DFT results

| Crystal | Symmetry | Case | Functional | Remark | Surface formation energy [J/m2] |
|---|---|---|---|---|---|
| cubic SnTi₃C₄(100) slab | Pm-3m | - | r2SCAN | - | 1.31 |
| BaSm2FeTe5 | I4/mcm | (101) surface | r2SCAN | - | 0.44 |
| orthorhombic TiK₂O₃(101) slab | Cmcm | - | r2SCAN+rVV10 | - | 0.69 |
| Cs2ZnSnTe4 | I-42m | (110) surface | r2SCAN | may be polar | 0.52 |
| L12 Mn3Ge | Pm-3m | (221) surface | r2SCAN | - | 1.49 |
| triclinic Sc₇BiY₈O₂₄(20-3) slab | P-1 | - | r2SCAN | - | 1.24 |
| thiospinel Sc₂MnS₄(210) slab | - | - | r2SCAN | - | 0.80 |
| Ca2InPN4 | I-4 | (101) surface | r2SCAN | may be polar | 1.27 |
| Ag2HgSnSe4 | Pmn21 | (110) surface | r2SCAN+rVV10 | - | 0.29 |
| monoclinic InCdLiSe₃(11-2) slab | Cm | - | r2SCAN+rVV10 | - | 0.57 |
| Au3(BN4O12)(NO2)4(NO3)12 | P-1 | (010) surface | r2SCAN+rVV10 | perhaps lowered by a distortion | 0.18 |
| Y3InO6 | P1 | (111) surface | r2SCAN | may be polar | 1.38 |
| monoclinic CdCu₂SiTe₃Se(221) slab | Cm | - | r2SCAN+rVV10 | - | 0.51 |
| tetragonal MgKAs(001) slab | P4/nmm | - | r2SCAN+rVV10 | - | 0.24 |
| triclinic GaZn₃AgS₅(01-1) slab | P1 | - | r2SCAN | - | 0.45 |
| orthorhombic BeRbPO₄(010) slab | Pna2₁ | - | r2SCAN | - | 0.58 |
| monoclinic SnHgCu₂TeSe₃(110) slab | Cm | - | r2SCAN | - | 0.34 |
| tetragonal SnAlCuSe₄(100) slab | I-4 | - | r2SCAN+rVV10 | - | 0.61 |
| orthorhombic ZrSe₅(010) slab | Cmcm | - | r2SCAN+D4 | - | 0.11 |
| rhombohedral BiYO₃(10-10) slab | R3c | - | r2SCAN | - | 0.95 |
| Hf3Cu4 | I4/mmm | (112) surface | r2SCAN | - | 2.00 |
| cubic ordered AlSb₀.₁₂₅As₀.₈₇₅(110) slab | F-43m | - | r2SCAN | - | 0.80 |
| orthorhombic RuZr₃O(130) slab | Cmcm | - | r2SCAN | - | 1.79 |
| PrIrAl4Si2 | P4/mmm | (001) surface, another cut | r2SCAN | - | 1.32 |
| rhombohedral Al₃IrZr₂(12-32) slab | R-3m | - | r2SCAN | - | 2.06 |
| hexagonal BiSc₂Te(10-10) slab | P6₃/mmc | - | r2SCAN+rVV10 | - | 0.84 |
| orthorhombic Sn₂La(010) slab | Cmmm | - | r2SCAN | - | 0.71 |
| monoclinic Sc₄SiTe₃(10-1) slab | P2/c | - | r2SCAN | - | 0.53 |
| orthorhombic MgBa₂AsP(001) slab | Cmc2₁ | - | r2SCAN | may be polar | 0.69 |
| tetragonal InNi₆Si(001) slab | P4/mmm | spin polarisation off | LDA | - | 1.97 |
| Mg2OsCu3 | R-3m | (0001) surface | r2SCAN | - | 1.49 |
| orthorhombic RuCo(111) slab | Pmma | - | r2SCAN | - | 2.65 |